## Na2O (space group Fm-3m)
derived from diffusion Monte Carlo on cohesion (with LDA's fixed nodes) and from the RPA on formation and cohesion (on r²SCAN's orbitals) results
cohesive energy missed by the RPA: 0.12 eV per atom

## InTlK2O4 (space group R-3m)
DFT (r2SCAN) results
V/N: 15 Å3/atom

## Cu3VO3 (space group P63/mmc)
r²SCAN+U results
formation energy per atom: -1.1 eV per atom

## V2O5 (space group Cm)
r²SCAN+rVV10 results
formation energy per atom: -2.5 eV per atom
experimental value: V2O5 (Pmmn): formation enthalpy -373 kcal/mol (298 K)

## VRhS4 (space group P-3m1)
r²SCAN+rVV10 results
V/N: 20 Å3/atom

## MoNbZrS5 (space group P1)
r²SCAN+rVV10 results
V/N: 19 Å3/atom

## Ru2SiO6 (space group P4_2/mnm)
DFT (r2SCAN) results
formation energy per atom: -1.7 eV per atom

## ScAgCs2F6 (space group Fm-3m)
DFT (r2SCAN) results
shear modulus: 15 GPa
Young's modulus E: 41 GPa

## Pb2SbBr (space group R-3m)
r²SCAN+rVV10 results
formation energy per atom: -0.4 eV per atom

## VLaP2 (space group Cm)
r²SCAN+rVV10 results
V/N: 21 Å3/atom

## FeMnMgS3 (space group P3m1)
r²SCAN+rVV10 results
maximum magnetic moment on an individual atom: 4.29 Bohr magnetons
magnetization: 0.00 T

## GaInMgO4 (space group R3m)
DFT (r2SCAN) results
formation energy per atom: -2.3 eV per atom

## AlPbF7 (space group P2_1)
DFT (r2SCAN) results
calculated Eg: 2.6 eV

## Al5Ni2 (space group C2/c)
DFT (r2SCAN) results
formation energy per atom: -0.4 eV per atom

## CmCoAl (space group Imma)
DFT (r2SCAN) results
V/N: 18 Å3/atom

## SmFeO3 (space group R3c)
hybrid DFT (HSE06) results
remark: 4f levels left out
calculated Eg^dir: 3.84 eV
experimental value: SmFeO3 (Pnma): optical gap 2.06 eV

## OsCrO4 (space group I4_1md)
r²SCAN+U results
formation energy per atom: -1.7 eV per atom

## CoMnB (space group Pnma), (201) surface
DFT (r2SCAN) results
γ_surf: 2.6 J/m²

## CuNi3O4 (space group I4/mmm)
r²SCAN+U results
formation energy per atom: -1.1 eV per atom

## CoLa2N2 (space group I4/mmm)
r²SCAN+rVV10 results
V/N: 17 Å3/atom

## NaTi3N4 (space group R-3m)
DFT (r2SCAN) results
density: 4.48 g/cm^3
ΔE vs. competing phases: 11 meV per atom
cohesive energy: 5.88 eV per atom
DOS at the Fermi level: 0.28 per eV per atom

## Be6P3N (space group Ia-3)
DFT (r2SCAN) results
formation energy per atom: -0.3 eV per atom

## PtSi3 (space group P4/mbm)
DFT (r2SCAN) results
density: 7.49 g/cm^3
ΔE vs. competing phases: 195 meV per atom
cohesive energy: 5.07 eV per atom
DOS at the Fermi level: 0.18 per eV per atom

## VGaO4 (space group I-4)
DFT (r2SCAN) results
calculated Eg: 3.7 eV

## Sc2Ba2Se5 (space group P-3m1)
DFT (r2SCAN) results
formation energy per atom: -2.0 eV per atom

## LaB3O6 (space group C2/c), spin polarisation off
DFT (r2SCAN) results
formation energy per atom: -3.0 eV per atom

## Mo2WN (space group P-1)
DFT (r2SCAN) results
calculated Eg: 0.0 eV

## Mn4O8H3 (space group Cm)
the RPA on the volume (on r²SCAN's orbitals) results
volume in the random-phase approximation: 8.71 Å3/atom

## SnCd3P2S2 (space group Pmc2_1)
r²SCAN+rVV10 results
V/N: 25 Å3/atom

## BeTi (space group Pm-3m)
DFT-PBEsol results
formation energy per atom: -0.1 eV per atom

## Sr4O6S2 (space group P1)
DFT (r2SCAN) results
calculated Eg^dir: 2.95 eV

## IrMnCsH6 (space group P3m1)
DFT (r2SCAN) results
density: 3.50 g/cm^3
ΔE vs. competing phases: 15 meV per atom
cohesive energy: 3.05 eV per atom